Calculated properties

Calculations on a sheet of MoSeS with DFT-PBEsol yield an E_vac − E_F of 5.4 eV.